## amorphous ternary oxide containing indium and gallium in a mole ratio of 2 to 1, Ga atom (bonded to 5 O; 2.82 Å from the defect) at interstitial H (charge -1; as a hydroxyl; nearest metals Ga at 2.5 Å, In at 2.6 Å, In at 2.7 Å, Ga at 2.8 Å and In at 3.5 Å)
r2SCAN results
remark: not checked against measurements; a learned potential made the glass; it may ionize in a larger cell; metals trap two of the electrons, and in HSE06 such forms are almost never as stable as charge +1; without the cell's charged background, about 0.2 eV higher per unit of positive charge; with the core hole its sign may differ
initial-state Ga 1s core-level shift (CLS) from the mean Ga binding energy in the defect-free film: 0.00 eV
initial-state gallium 1s core-electron binding energy minus that of the same atom without the defect: 0.12 eV

## amorphous ternary oxide containing gallium and zinc in a mole ratio of 2 to 1, Ga atom (bonded to 4 O; to 5 O without the defect; 3.75 Å from the defect) at an O vacancy holding two H (charge 0; as two H on metals; the missing O was bonded to 2 Ga and 1 Zn; nearest metals Ga at 1.7 Å, Zn at 1.8 Å, Ga at 2.1 Å, Ga at 3.0 Å and Ga at 3.3 Å)
r2SCAN results
remark: not checked against measurements; a learned potential made the glass; with the core hole its sign may differ
initial-state Ga 1s core-level shift (CLS) from the mean Ga binding energy in the defect-free film: -0.13 eV
initial-state gallium 1s core-electron binding energy minus that of the same atom without the defect: 0.04 eV

## amorphous ternary oxide containing indium and gallium in a mole ratio of 1 to 2, Ga atom (bonded to 5 O; 3.71 Å from the defect) at an O vacancy (charge 0; the missing O was bonded to 1 In and 2 Ga; nearest metals In at 1.7 Å, Ga at 1.8 Å, Ga at 2.8 Å, Ga at 3.1 Å and In at 3.3 Å)
r2SCAN results
remark: not checked against measurements; a learned potential made the glass; includes a lasting rearrangement of the glass; with the core hole its sign may differ
initial-state Ga 1s core-level shift (CLS) from the mean Ga binding energy in the defect-free film: 0.49 eV
initial-state gallium 1s core-electron binding energy minus that of the same atom without the defect: 0.11 eV

## a-InGaZnO₄ (low density, 5.53 g/cc), Ga atom (bonded to 4 O; 2.65 Å from the defect) at interstitial H (charge -1; as H on metal; nearest metals Ga at 1.5 Å, Ga at 2.7 Å, Ga at 2.8 Å, Ga at 3.2 Å and Zn at 3.3 Å)
r2SCAN results
remark: not checked against measurements; a learned potential made the glass; usually not the lowest form at this charge; includes a lasting rearrangement of the glass; without the cell's charged background, about 0.2 eV higher per unit of positive charge; with the core hole its sign may differ
initial-state Ga 1s core-level shift (CLS) from the mean Ga binding energy in the defect-free film: -0.49 eV
initial-state gallium 1s core-electron binding energy minus that of the same atom without the defect: -0.28 eV

## In-Ga-Zn oxide (amorphous, 1:4:1 metal atomic ratio), Ga atom (bonded to 4 O; 3.80 Å from the defect) at an O vacancy (charge 0; the missing O was bonded to 3 Ga; nearest metals Ga at 1.5 Å, Ga at 1.6 Å, Ga at 2.6 Å, Ga at 3.5 Å and Zn at 3.5 Å)
r2SCAN results
remark: not checked against measurements; a learned potential made the glass; with the core hole its sign may differ
initial-state Ga 1s core-level shift (CLS) from the mean Ga binding energy in the defect-free film: 0.08 eV
initial-state gallium 1s core-electron binding energy minus that of the same atom without the defect: 0.01 eV

## amorphous ternary oxide containing indium and gallium in a mole ratio of 1 to 5, Ga atom (bonded to 4 O; to 5 O without the defect; 2.19 Å from the defect) at an O vacancy with one H 4.1 Å away (charge +1; as H on metal; the missing O was bonded to 3 Ga; the metals nearest to the vacant site are Ga at 2.2 Å, Ga at 2.6 Å, Ga at 2.9 Å, Ga at 3.1 Å and Ga at 3.1 Å)
r2SCAN results
remark: not checked against measurements; a learned potential made the glass; without the cell's charged background, about 0.2 eV higher per unit of positive charge; with the core hole its sign may differ
initial-state Ga 1s core-level shift (CLS) from the mean Ga binding energy in the defect-free film: 0.76 eV
initial-state gallium 1s core-electron binding energy minus that of the same atom without the defect: 0.34 eV

## In-Ga-Zn oxide (amorphous, 1:3:6 metal atomic ratio), Ga atom (neighbours O at 1.84, 1.88 and 1.95 Å; H at 1.54 Å; nearest metal Zn at 2.86 Å; 1.54 Å from the defect) at an O vacancy holding one H (charge -1; as H on metal; the missing O was bonded to 2 Ga and 1 Zn; nearest metals Ga at 1.7 Å, Zn at 1.9 Å, Ga at 2.5 Å, Zn at 3.2 Å and Ga at 3.3 Å)
r2SCAN results
remark: not checked against measurements; a learned potential made the glass; it may ionize in a larger cell; metals trap two of the electrons, and in HSE06 such forms are almost never as stable as charge +1; without the cell's charged background, about 0.2 eV higher per unit of positive charge; with the core hole its sign may differ
initial-state Ga 1s core-level shift (CLS) from the mean Ga binding energy in the defect-free film: 0.11 eV
initial-state gallium 1s core-electron binding energy minus that of the same atom without the defect: 0.04 eV

## In-Ga-Zn oxide (amorphous, 1:3:2 metal atomic ratio), Ga atom (bonded to 4 O; 2.78 Å from the defect) at an O vacancy (charge +2; the missing O was bonded to 2 In and 1 Ga; nearest metals In at 2.2 Å, Ga at 2.8 Å, In at 3.0 Å, Zn at 3.2 Å and Ga at 3.3 Å)
r2SCAN results
remark: not checked against measurements; a learned potential made the glass; without the cell's charged background, about 0.2 eV higher per unit of positive charge; with the core hole its sign may differ
initial-state Ga 1s core-level shift (CLS) from the mean Ga binding energy in the defect-free film: 0.12 eV
initial-state gallium 1s core-electron binding energy minus that of the same atom without the defect: 0.48 eV

## In-Ga-Zn oxide (amorphous, 2:1:3 metal atomic ratio), Ga atom (bonded to 4 O; 3.82 Å from the defect) at an O vacancy (charge 0; the missing O was bonded to 1 In and 2 Zn; nearest metals Zn at 1.2 Å, In at 1.8 Å, Zn at 2.5 Å, Zn at 3.3 Å and Zn at 3.3 Å)
r2SCAN results
remark: not checked against measurements; a learned potential made the glass; with the core hole its sign may differ
initial-state Ga 1s core-level shift (CLS) from the mean Ga binding energy in the defect-free film: 0.05 eV
initial-state gallium 1s core-electron binding energy minus that of the same atom without the defect: 0.04 eV

## In-Ga-Zn oxide (amorphous, 1:1:4 metal atomic ratio), Ga atom (bonded to 4 O; 2.71 Å from the defect) at an O vacancy (charge +2; the missing O was bonded to 2 In and 2 Zn; nearest metals Zn at 2.2 Å, Zn at 2.2 Å, Ga at 2.7 Å, In at 2.8 Å and In at 2.9 Å)
r2SCAN results
remark: not checked against measurements; a learned potential made the glass; without the cell's charged background, about 0.2 eV higher per unit of positive charge; with the core hole its sign may differ
initial-state Ga 1s core-level shift (CLS) from the mean Ga binding energy in the defect-free film: 0.33 eV
initial-state gallium 1s core-electron binding energy minus that of the same atom without the defect: 0.39 eV

## amorphous Ga-Zn oxide (Ga:Zn = 1:1), Ga atom (bonded to 4 O; 3.13 Å from the defect) at an O vacancy holding one H (charge -1; as H on metal; the missing O was bonded to 1 Ga and 3 Zn; nearest metals Ga at 1.8 Å, Zn at 2.6 Å, Zn at 2.6 Å, Zn at 2.7 Å and Ga at 2.8 Å)
r2SCAN results
remark: not checked against measurements; a learned potential made the glass; metals trap two of the electrons; includes a lasting rearrangement of the glass; without the cell's charged background, about 0.2 eV higher per unit of positive charge; with the core hole its sign may differ
initial-state Ga 1s core-level shift (CLS) from the mean Ga binding energy in the defect-free film: 0.39 eV
initial-state gallium 1s core-electron binding energy minus that of the same atom without the defect: 0.02 eV

## Ga₂O₃ with an amorphous structure, Ga atom (bonded to 5 O; 3.32 Å from the defect) at an O vacancy with one H 2.5 Å away (charge -1; as H on metal; the missing O was bonded to 3 Ga; the metals nearest to the vacant site are Ga at 1.1 Å, Ga at 1.6 Å, Ga at 2.5 Å, Ga at 3.1 Å and Ga at 3.4 Å)
r2SCAN results
remark: not checked against measurements; a learned potential made the glass; metals trap two of the electrons; without the cell's charged background, about 0.2 eV higher per unit of positive charge; with the core hole its sign may differ
initial-state Ga 1s core-level shift (CLS) from the mean Ga binding energy in the defect-free film: 0.14 eV
initial-state gallium 1s core-electron binding energy minus that of the same atom without the defect: 0.17 eV

## amorphous In-Ga oxide (In:Ga = 3:1), Ga atom (bonded to 5 O; to 6 O without the defect; 2.21 Å from the defect) at an O vacancy holding two H (charge +2; as one H on metal and a hydroxyl; the missing O was bonded to 3 In and 1 Ga; nearest metals In at 2.1 Å, Ga at 2.2 Å, In at 2.2 Å, In at 2.5 Å and In at 3.4 Å)
r2SCAN results
remark: not checked against measurements; a learned potential made the glass; without the cell's charged background, about 0.2 eV higher per unit of positive charge; with the core hole its sign may differ
initial-state Ga 1s core-level shift (CLS) from the mean Ga binding energy in the defect-free film: 0.02 eV
initial-state gallium 1s core-electron binding energy minus that of the same atom without the defect: 0.54 eV

## amorphous Ga-Zn oxide (Ga:Zn = 5:1), Ga atom (bonded to 4 O; 3.27 Å from the defect) at an O vacancy with one H 2.1 Å away (charge -1; as H on metal; the missing O was bonded to 3 Ga; the metals nearest to the vacant site are Ga at 1.5 Å, Ga at 1.7 Å, Ga at 2.5 Å, Ga at 3.5 Å and Zn at 3.5 Å)
r2SCAN results
remark: not checked against measurements; a learned potential made the glass; metals trap two of the electrons; without the cell's charged background, about 0.2 eV higher per unit of positive charge; with the core hole its sign may differ
initial-state Ga 1s core-level shift (CLS) from the mean Ga binding energy in the defect-free film: -0.17 eV
initial-state gallium 1s core-electron binding energy minus that of the same atom without the defect: -0.35 eV

## In-Ga-Zn oxide (amorphous, 2:3:1 metal atomic ratio), Ga atom (bonded to 5 O; 3.79 Å from the defect) at an O vacancy holding one H (charge -1; as H on metal; the missing O was bonded to 1 In, 2 Ga and 1 Zn; nearest metals In at 1.6 Å, Ga at 2.0 Å, Ga at 2.1 Å, Zn at 2.7 Å and Ga at 3.5 Å)
r2SCAN results
remark: not checked against measurements; a learned potential made the glass; it may ionize in a larger cell; metals trap two of the electrons, and in HSE06 such forms are almost never as stable as charge +1; without the cell's charged background, about 0.2 eV higher per unit of positive charge; with the core hole its sign may differ
initial-state Ga 1s core-level shift (CLS) from the mean Ga binding energy in the defect-free film: -0.46 eV
initial-state gallium 1s core-electron binding energy minus that of the same atom without the defect: 0.06 eV

## In-Ga-Zn oxide (amorphous, 3:2:1 metal atomic ratio), Ga atom (bonded to 4 O; 3.57 Å from the defect) at an O vacancy holding one H (charge +1; as H on metal; the missing O was bonded to 1 In, 1 Ga and 2 Zn; nearest metals In at 2.0 Å, Zn at 2.1 Å, Zn at 2.3 Å, Ga at 2.5 Å and In at 3.6 Å)
r2SCAN results
remark: not checked against measurements; a learned potential made the glass; includes a lasting rearrangement of the glass; without the cell's charged background, about 0.2 eV higher per unit of positive charge; with the core hole its sign may differ
initial-state Ga 1s core-level shift (CLS) from the mean Ga binding energy in the defect-free film: -0.20 eV
initial-state gallium 1s core-electron binding energy minus that of the same atom without the defect: 0.00 eV

## amorphous ternary oxide containing gallium and zinc in a mole ratio of 1 to 2, Ga atom (bonded to 4 O; 2.59 Å from the defect) at interstitial H (charge +1; as a hydroxyl; nearest metals Zn at 2.3 Å, Zn at 2.4 Å, Ga at 2.6 Å, Zn at 2.7 Å and Zn at 3.1 Å)
r2SCAN results
remark: not checked against measurements; a learned potential made the glass; includes a lasting rearrangement of the glass; without the cell's charged background, about 0.2 eV higher per unit of positive charge; with the core hole its sign may differ
initial-state Ga 1s core-level shift (CLS) from the mean Ga binding energy in the defect-free film: 0.36 eV
initial-state gallium 1s core-electron binding energy minus that of the same atom without the defect: 0.15 eV

## amorphous ternary oxide containing indium and gallium in a mole ratio of 1 to 1, Ga atom (bonded to 4 O; to 5 O without the defect; 1.84 Å from the defect) at an O vacancy (charge +2; the missing O was bonded to 1 In and 2 Ga; nearest metals Ga at 1.8 Å, In at 1.9 Å, Ga at 2.9 Å, Ga at 3.2 Å and In at 3.7 Å)
r2SCAN results
remark: not checked against measurements; a learned potential made the glass; without the cell's charged background, about 0.2 eV higher per unit of positive charge; with the core hole its sign may differ
initial-state Ga 1s core-level shift (CLS) from the mean Ga binding energy in the defect-free film: 0.09 eV
initial-state gallium 1s core-electron binding energy minus that of the same atom without the defect: 0.05 eV

## amorphous In-Ga-Zn oxide (In:Ga:Zn = 1:2:1), Ga atom (bonded to 4 O; 3.90 Å from the defect) at an O vacancy holding one H (charge -1; as H on metal; the missing O was bonded to 1 In and 2 Ga; nearest metals Ga at 1.9 Å, Ga at 1.9 Å, Zn at 3.0 Å, Ga at 3.1 Å and Ga at 3.2 Å)
r2SCAN results
remark: not checked against measurements; a learned potential made the glass; it may ionize in a larger cell; metals trap two of the electrons, and in HSE06 such forms are almost never as stable as charge +1; includes a lasting rearrangement of the glass; without the cell's charged background, about 0.2 eV higher per unit of positive charge; with the core hole its sign may differ
initial-state Ga 1s core-level shift (CLS) from the mean Ga binding energy in the defect-free film: 0.03 eV
initial-state gallium 1s core-electron binding energy minus that of the same atom without the defect: -0.01 eV

## In-Ga-Zn oxide (amorphous, 2:1:2 metal atomic ratio), Ga atom (bonded to 4 O; 2.35 Å from the defect) at an O vacancy holding two H (charge +2; as one H on metal and a hydroxyl; the missing O was bonded to 1 In, 1 Ga and 1 Zn; nearest metals Ga at 1.7 Å, In at 2.3 Å, Zn at 2.4 Å, In at 3.3 Å and Zn at 3.4 Å)
r2SCAN results
remark: not checked against measurements; a learned potential made the glass; without the cell's charged background, about 0.2 eV higher per unit of positive charge; with the core hole its sign may differ
initial-state Ga 1s core-level shift (CLS) from the mean Ga binding energy in the defect-free film: 0.35 eV
initial-state gallium 1s core-electron binding energy minus that of the same atom without the defect: 0.41 eV